First-principles data

Q: What does hybrid DFT (HSE06) give for a film, in (110) orientation, of MnRhZr<sub>2</sub> (thickness of about 11 Å, with substitution of the outermost Mn by Ti)?
A: The net spin moment is 0.22 μB per atom.

Q: What does DFT (r2SCAN) give for HZO (HfZrO<sub>4</sub>) (space group #125)?
A: The E<sub>form</sub> is -3.73 eV atom⁻¹.

Task: estimate the hybrid DFT (HSE06) result for Al<sub>2</sub>CaPd<sub>4</sub>Y(11-20) surface (space group #187) (thickness t = 8.6 Å) (remark: doubtful: it includes the strain energy of another functional's geometry).
Answer: surface energy σ 1.23 J/m^2

Q: What does hybrid DFT (HSE06) give for a film, in (10-10) orientation, of Bi<sub>2</sub>PdSn<sub>3</sub>Sr<sub>3</sub> (around 14 Å in thickness, indices relative to the ordered structure's axes, outermost Sr exchanged for Ca) (remark: doubtful)?
A: The work function Φ is 3.43 eV.

Task: estimate the mBEEF result for the (110) surface of Sr2InSn (space group Fm-3m) (5.6 Å film) (remark: doubtful).
Answer: electronic density of states near the Fermi level (within about 0.2 eV) 0.695 states/eV per atom

Task: estimate the hybrid DFT (HSE06) result for a Zr<sub>Ti</sub> (q = 0) center (site 2 of 2) in N<sub>2</sub>TiZr (space group #164) (supercell size: 48 atoms).
Answer: electronic density of states near the Fermi level (within about 0.4 eV) 0.299 states/eV per atom

Task: estimate the rev-vdW-DF2 result for a sheet of TiSn3S7Se (space group Pm) (2 layers) (remark: doubtful).
Answer: electron affinity 6.16 eV

Task: estimate the SOGGA result for IrNi<sub>2</sub>PtSc<sub>2</sub> (space group #12).
Answer: E<sub>form</sub> -0.74 eV atom⁻¹

Q: What does PET-OMAD-S (machine-learned potential) give for P<sub>2</sub>ScZr (space group #123) (remark: without LO-TO splitting)?
A: The maximum zone-center phonon frequency (no LO-TO splitting) is 346 1/cm.

Q: What does hybrid DFT (HSE06) give for Cu<sub>4</sub>HfY(101) surface (space group #123) (thickness t = 9.3 Å)?
A: The electronic density of states near the Fermi level (within about 0.2 eV) is 0.579 states/eV per atom.

Q: What does DFT (LDA) give for a Pb<sub>Sn</sub> center (next to 4 Sn and 2 Te) in Sn<sub>3</sub>Te (space group #123) (substitution level 1/24) (remark: doubtful: it includes the strain energy of another functional's geometry)?
A: The ΔE<sub>sub</sub> is 0.01 eV.

Task: estimate the DFT (LDA) result for a S<sub>F</sub> center (2-fold site) in AgF<sub>4</sub>Pd (space group #15) (substitution level 1/16) (remark: doubtful: it includes the strain energy of another functional's geometry).
Answer: ΔE<sub>sub</sub> 0.95 eV

Task: estimate the vdW-DF2 result for a Bi<sub>Se</sub> center (next to 3 Cu and 1 Ge) in orthorhombic copper germanium selenide (space group #44) (substitution level 1/15) (remark: doubtful: it includes the strain energy of another functional's geometry).
Answer: ΔE<sub>sub</sub> 1.22 eV

Q: What does hybrid DFT (HSE06) give for CuInY<sub>4</sub>(010) surface (space group #11) (thickness t = 10.4 Å)?
A: The work function Φ is 2.59 eV.

Q: What does TM give for AgAsLiMnTe<sub>4</sub> (space group #82)?
A: The net spin moment is 0.50 μB per atom.

Q: What does DFT (PBEsol) give for Cu<sub>4</sub>Ni<sub>2</sub>Pt (space group #160)?
A: The electronic density of states near the Fermi level (within about 0.4 eV) is 0.828 states/eV per atom and the largest single-site spin moment (m<sub>max</sub>) is 0.173 μB.